Computed values

hydroxylated monoclinic HfO2(-111), with 2.3 terminal OH and 2.3 bridging OH per nm², band of the Hf-F stretch of F bonded to Hf and W (mixed with the antisymmetric W-F stretch of F bonded to Hf and W; skeletal bend at W bonded to five F and two O; the lower in wavenumber of 2 such; one mode per cell) at the reacting site after the step O-H* + WF6 → O-WF5* + HF, 1.3 nm² cell by GGA-PBEsol (remark: not checked against measurements; other bonds also changed, which the equation doesn't show; the product may have lower forms) => infrared intensity (per cell, field normal to the surface) 0.9 km/mol
rhombohedral yttrium oxyfluoride, cobalt-on-yttrium substitution by HSE06 hybrid DFT (remark: this method missed its lab check on levels) => emission width at 300 K (electron capture at charge 0) 0.81 eV
fcc Ir Σ11 (113)[1-10] symmetric tilt grain boundary containing Ge solute, solute concentration at the boundary of 1 atom/0.86 nm² by r2SCAN meta-GGA (remark: only its sign was checked against measurements) => Rice-Wang change in the work of separation per solute atom (negative if embrittling) (solute at its most stable site on either fracture surface) -2.11 eV, change in the work of separation per area (solute at its most stable site on either fracture surface) -0.39 J/m²
a Ge dangling bond (backed by three O) with added OH near the interface of nitrided GeO2 on Ge(001), 5.1 Å into the amorphous GeO2 from interface 1 by HISS (remark: one site in one model; the defect moves or rebonds away from this site; the site was built around H, so may be tight; a lower structure may be missing; not checked against measurements) => binding energy (positive if bound) relative to a free OH radical (Fermi level at the VBM of Ge) 4.15 eV
SiIOCH(CH2N(CH3)2)(CH3)* → SiOCH(CH2N(CH3)2)(CH3)* + I* over NiSi(010), Ni/Si termination, axes b < a < c by rev-vdW-DF2 => Si-I distance in the transition state (breaking bond) 2.96 Å, magnitude of the transition state's imaginary frequency (rigid slab) 127 cm-1, net Bader charge on the adsorbate in the transition state -0.36 e, zero-point correction to the forward barrier 0.00 eV
Al3Ni2 in #164, silicon diffusion via vacancies, substitutional on the Ni site, paired with a Ni vacancy, chemical potentials limited by the elemental phases or spontaneous vacancy formation, competing compounds neglected by RPBE on r2SCAN geometries (remark: the same calculation in r2SCAN missed its lab check; the whole cell distorts, so it may depend on the cell's size; an upper bound; diffusion in real samples may be far faster) => activation energy of diffusion with equilibrium vacancies (Ni-rich) 4.30 eV, activation energy of diffusion with equilibrium vacancies (Al-rich) 2.81 eV
theta-Al2O3 in C2/m, Ga on Al's site next to interstitial H, charge 0, spin 1/2, on the Al site with 4 O at a mean 1.77 Å, about C1 symmetry, nucleus: H with 1 O at 1.49 Å, part of the defect and with the most spin by PBEsol on HSE06 geometries (remark: this charge is never the stable one) => isotropic ¹H hyperfine coupling a 783 MHz, axial ¹H hyperfine coupling b (A∥ = a + 2b) 7.85 MHz, net spin on the atom (in its Voronoi cell) 0.471 electrons
gaseous GeMeI3, name: triiodo(methyl)germane by binary-encounter-Bethe (BEB) theory on G0W0 levels//ωB97X-D3(BJ) (remark: not checked against measurements) => electron energy at the peak of the ionization cross section 55 eV
otherwise bare Si(001)-(2×1), reaction Ge2H5* → GeH2* + GeH3* (decomposition of an adsorbed fragment; the group's GeH3 moves to a surface Si atom that is bonded to its site, and its Ge atom bonds to a surface Si atom that is bonded to its site) at neighbouring atoms of two dimers in one row (Si-Ge2H5 and Si-H), surface supercell of 2.36 nm² by RPBE//r2SCAN+rVV10 (remark: r2SCAN+rVV10 missed its lab check on barriers; a state with two lone dangling bonds may have a lower, spin-polarized form; other bonds change too; the reference surface relaxed to a lower form) => activation barrier 0.58 eV
amorphous Si2N2O with 1.7 NH2, 3.4 OH and 3.4 NH per nm², reaction NH2* + H2S → SH* + NH3 (surface group's replacement), simulation cell of area 1.18 nm² by RPBE//r2SCAN+rVV10 (remark: not checked against measurements; a higher saddle may lie on the way; its edge-sharing tetrahedra may be unusually reactive; one patch of a glass that a learned potential made) => activation barrier (from the adsorbed state) 0.73 eV, transition-state energy (relative to the separated reactants) 0.73 eV
quartz (silica) in #154, defect pair of an arsenic-on-silicon substitution and a carbon-on-oxygen substitution, lowest-energy configuration for each charge state by DD-r2SCAN (remark: not checked against measurements) => relaxation volume (charge -1, Fermi level at the valence band top) 35.1 Å³, relaxation volume (charge -1, Fermi level at the conduction band bottom) 14.4 Å³, slope of the formation energy with tensile biaxial strain in the (001) plane (charge -1, Fermi level at the valence band top) -213 meV/%, slope of the formation energy with tensile strain under uniaxial stress along [100] (charge -1, Fermi level at the valence band top, minimum over orientations) -134 meV/%, slope of the formation energy with tensile strain under uniaxial stress along [100] (charge -1, Fermi level at the valence band top, maximum over orientations) -19 meV/%
decomposition of surface-bound CH3C(O)O to surface-bound CH2C(O)O and hydrogen adatom on Rh(100) by harmonic transition-state theory on RPBE//rev-vdW-DF2 => log10 of the forward rate constant in s⁻¹ (200 °C) 1.0, log10 of the forward rate constant in s⁻¹ (300 °C) 2.8, log10 of the forward rate constant in s⁻¹ (400 °C) 4.0, log10 of the backward rate constant in s⁻¹ (300 °C, per site at unit coverages) 7.9
alpha-TeO2 in P41212, Er on Te's site, with the pure elements as reservoirs by r2SCAN with HSE06 band edges (remark: not converged with the cell's size; the guest's 4f shell is frozen; not checked against measurements) => formation energy with Fermi level in mid gap -6.85 eV, most stable charge with Fermi level in mid gap -1 e
the reaction CH3CH2I* → CH3CHI* + H* on Ru(0001) precovered with 5.9 CH3 per nm², 1.02 nm² cell by harmonic transition-state theory on r2SCAN+rVV10//rev-vdW-DF2 (remark: the same calculation in rev-vdW-DF2 missed its lab check on clean surfaces' barriers; an adsorbed state may be short-lived; the barrier may be too high, as the path starts above the reactants' lowest state) => log10 of the backward rate constant in s⁻¹ (300 °C, per site at unit coverages) 7.3
CH3Cl adsorbed on Al/Cu-terminated η2-CuAl(001) (axes b < c < a) by rev-vdW-DF2 => shortest bond from adsorbate Cl to surface Al 2.62 Å, C-H bond length within the adsorbate 1.09 Å, C-Cl bond length within the adsorbate 1.81 Å
MgO in Fm-3m, Rh on Mg's site, in its lowest form at each charge by HSE06 hybrid DFT (remark: not checked against measurements) => transition level above valence band (0/-1) 4.44 eV, pressure coefficient of the transition level's height above the valence band (0/-1) 33 meV/GPa, pressure coefficient of the transition level's depth below the conduction band (0/-1) 31 meV/GPa
amorphous GeSe2 network, reaction Ge-Se + HCl → Ge-Cl + H-Se of one molecule with one Ge-Se bond, in the reactant complex for cleavage of one typical Ge–Se bond (length 2.38 Å, Ge–Se–Ge angle 80°, Ge center bound to 4 Se, departing Se to 2 Ge) by r2SCAN+rVV10 (remark: a learned potential made the glass) => distance from the attacked Ge to the leaving Se 2.38 Å, distance from the attacked Ge to the molecule's Cl 3.97 Å, distance from the molecule's Cl to the transferred H 1.30 Å, distance from the leaving Se to the transferred H 5.39 Å
first transition state in the aqueous cleavage of the Si-O bond of Si(OH)3-OH by water, 4 further explicit waters, in pure water, associative path; at this point: Si-O forms and H transfer by ωB97M-V/SMD//B3LYP-D4 => Si-O Wiberg bond order (bond to the leaving group) 0.66, intrinsic atomic orbital charge on the central Si 1.87 e, intrinsic atomic orbital charge on the leaving O -0.89 e, Si-O Wiberg bond order (forming bond) 0.44
the gas-phase ion-pair formation e⁻ + CoFCl(tmeda) → CoCl(tmeda)⁺ + F⁻ + e⁻, tmeda: tetramethylethylenediamine by PBE0-D3(BJ)//ωB97X-D3(BJ) (remark: not checked against measurements) => thermochemical threshold energy at 0 K 7.26 eV
MgZnO2 (Pmc21) with In on 3.12% of the Mg sites (6.6×10²⁰ cm⁻³), ordered alloy, periodic array of neutral dopants, at the undoped r2SCAN lattice, no spin-orbit coupling by r2SCAN meta-GGA (remark: not checked against measurements) => Fermi level above the conduction band edge (undoped host with as many electrons in rigid bands) 0.752 eV, density of states at the Fermi level (undoped host with as many electrons in rigid bands) 1.6e+21 per eV per cm³
a single Ir adatom on bare β-Mo2N(001) by transition-state theory on RPBE with rev-vdW-DF2's prefactor (remark: the same calculation in r2SCAN+rVV10 missed its lab check on barriers; the adatom is metastable, as it's lower once it enters or rearranges the surface) => rate per path of hopping in the second easiest direction (25 °C) 2.6e-13 s⁻¹, rate per path of hopping in the second easiest direction (100 °C) 2.2e-08 s⁻¹, rate per path of hopping in the second easiest direction (250 °C) 0.0093 s⁻¹, rate per path of hopping in the second easiest direction (400 °C) 12 s⁻¹
Si-terminated C49-TiSi2(021) with Pd in place of one Si atom in the top plane, a < c < b setting by rev-vdW-DF2 (remark: the real surface would probably be partly covered by its own adatoms; metastable, as the impurity lies lower away from the site) => height of Pd above the clean surface's top atoms 0.13 Å, displacement of Pd from the lattice site 0.67 Å, distance from Pd to the nearest Si 2.45 Å, distance from Pd to the nearest Ti 2.59 Å, Bader charge of Pd -0.66 e, largest displacement of a host atom 0.16 Å
shorted metal-ferroelectric-metal structure of Pca2_1 Hf0.5Zr0.5O2(001) with Ti-terminated TiN(111) as top and bottom electrodes, 8 cation planes thick, ordered alloy, rock-salt TiN strained to fit the film, single domain, polarization counted from cubic fluorite, with Ga in place of all the outermost cations and 1/2 O removed for each outermost cation at its top interface, polarized toward the top interface by RPBE on r2SCAN+rVV10 geometries (remark: not checked against measurements; an interface reacted; the reference film became distorted at an interface) => shift of the top interface's electron barrier from the stoichiometric interface's 1.13 eV
hexacoordinate site on the (100) face of ScF3, reaction Sc* + F* + HBr(g) → ScBr* + HF(g) at a top Sc atom (originally bonded to 6 F), cell area 1.62 nm² by ωB97M-V//r2SCAN+rVV10 (remark: not checked against measurements) => reaction energy of the ligand's uptake -0.09 eV